Formula, Space group, Functional, Remark, Enthalpy of formation [eV atom⁻¹], lab value
CsKSiH6, F-43m, PBEsol+D3(BJ), doubtful: it includes the strain energy of another functional's geometry, -0.34, -
Ag2SnTe3, Fdd2, HSE06, doubtful: it includes the strain energy of another functional's geometry, -0.21, -
ordered HgGeP1.5As0.5, C2, PBEsol, -, 0.00, -
ZnSiAs2, Ama2, SevenNet-l3i5 (machine-learned potential), -, -0.15, ZnSiAs2 (I-42d): formation enthalpy = -92.9 kJ/mol
GaB2N3, Amm2, LDA, doubtful: it includes the strain energy of another functional's geometry, -0.99, -
GaAl4P4As, Imm2, SevenNet-0 (machine-learned potential), -, -0.59, -
Ru4CoIr7, C2, HSE06, doubtful: it includes the strain energy of another functional's geometry, 0.07, -
SrAgTaS4, P21/m, HSE06, doubtful: it relaxed to a cell whose proportions differ from the given one's by over 8%, -1.19, -
NiRu8, I4/mmm, PET-OMat-S (machine-learned potential), -, 0.12, -
Au8Sn, I4/mmm, BEEF-vdW, doubtful: it includes the strain energy of another functional's geometry, 0.01, -
Y5Ir4Ni, P4/mmm, SevenNet-l3i5 (machine-learned potential), -, -0.72, -
PbFe2SnO6, Pmn21, HSE06, not the ground state; doubtful: it includes the strain energy of another functional's geometry, -1.38, -
Cd2HgZn2S5, Cm, r2SCAN, -, -0.76, -
ordered Al0.75Ga0.25P0.25As0.5Sb0.25, P1, PBEsol, -, -0.33, -
Au8Ag3Al2, Cmmm, r2SCAN+SOC, doubtful: it includes the strain energy of another functional's geometry, -0.16, -
BaRhTeO6, P312, MACE-MPA-0 (machine-learned potential), -, -1.65, -
Sc6Rh5Ge, Immm, PET-MAD-S 1.6 (machine-learned potential), -, -1.03, -
Hf3S2Se3Te, Cm, r2SCAN+D3(BJ), -, -1.56, -
In2BiSe4, Imma, PBEsol, -, -0.39, -
SiC2N4, Pn-3m, PET-MAD-S 1.6 (machine-learned potential), -, -0.27, -
SrRuSn3, I4mm, r2SCAN+SOC, -, -0.37, -
Fe5Pt3Pd2, P4/mmm, HSE06, doubtful: it includes the strain energy of another functional's geometry, -0.43, -
Y2ZrP3, I4/mmm, HSE06, doubtful: it includes the strain energy of another functional's geometry, -1.72, -
Zr2ZnC, Cmcm, PBEsol, -, -0.66, -
CuHg2AlS4, I-4, r2SCAN, -, -0.59, -
ordered Sc0.1Ga0.1Al0.8N, C2/m, PET-OMat-S (machine-learned potential), -, -1.19, -
Al3InPSb3, Pm, PET-OMat-S (machine-learned potential), -, -0.18, -
HfCu2In, Fm-3m, r2SCAN+SOC, doubtful: it includes the strain energy of another functional's geometry, -0.21, -
ordered EuZn2Si1.5Ge0.5, Amm2, r2SCAN, doubtful: it includes the strain energy of another functional's geometry, -0.42, -
KLaTa2O6, Fm-3m, r2SCAN, -, -3.05, -
Ti2Pd2GaSb, I-42d, SevenNet-0 (machine-learned potential), -, -0.62, -
ordered Hg0.2Zn0.8Te, Imm2, PET-OMAD-S+D3(BJ) (machine-learned potential), -, -0.25, -